Computed values

## BaVS3, (110) film, about 11 Å thick, with Te for the outermost S
r2SCAN meta-GGA results
magnetic moment per atom: 0.16 μB per atom

## InSc6N7 [R-3, no. 148], neutral Sc monovacancy (VSc), 28-atom supercell
BLYP results
remark: doubtful: the moment doesn't fit the electron count, so bands are partly filled on this k-mesh
net spin magnetic moment per cell: 1.511 μB
largest on-site spin moment: 0.356 μB

## AlIn2As3 [P-3m1, no. 164]
DFT (PBEsol) results
C33: 96.20 GPa
C44: 37.15 GPa
Poisson's ratio from the Hill-averaged bulk and shear moduli: 0.354
longitudinal sound speed in the polycrystalline material: 4.143 km s⁻¹
transverse elastic wave velocity in the polycrystal: 1.969 km s⁻¹
ΘD (elastic): 238.7 K

## grattarolaite (Fe3PO7), neutral P-on-Fe antisite defect (PFe), 33-atom supercell
DFT (PBEsol) results
remark: not the ground state
net spin magnetic moment per cell: 38 μB
largest on-site spin moment: 3.988 μB

## FeGaAl [I4mm], neutral Fe vacancy, 27-atom cell, from the pure elements
mBEEF results
remark: doubtful: it includes the strain energy of another functional's geometry
E_form: 1.65 eV

## CoPt4, (10-11) film, about 7 Å thick ({733} on the underlying cubic axes)
DFT (PBEsol) results
lattice parameter a: 2.723 angstrom
b lattice parameter: 22.32 angstrom
avg. NN distance rNN: 2.579 angstrom
thickness between the outermost atoms: 6.558 angstrom

## Ru4IrCo9 [P3m1]
DFT (PBEsol) results
ΔHf: 0.11 eV per atom

## Zn2Ag3Mg3 [Immm, no. 71]
r2SCAN meta-GGA results
ΔHf: -0.14 eV per atom

## ordered In0.8Ga0.2As [I-4, no. 82], (100) surface plane, 9.5 Å thick
HSE06 hybrid DFT results
conduction band minimum below the vacuum level: 3.62 eV

## YCa3 [P4/nmm, no. 129], (101) surface plane, 11.1 Å thick
WC results
average DOS within approximately ±0.2 eV of the Fermi level: 1.315 states/eV per atom

## hP12-tungsten diboride [P63/mmc, no. 194], Sn atom occupying a W lattice site (SnW), 1/16 substitution
r2SCAN meta-GGA results
ΔE_sub: 5.58 eV

## MgZr2Pt2 [P4/mbm], neutral H interstitial, 30-atom cell, from the pure elements
r2SCAN+SOC results
remark: doubtful: it includes the strain energy of another functional's geometry
E_form: -0.44 eV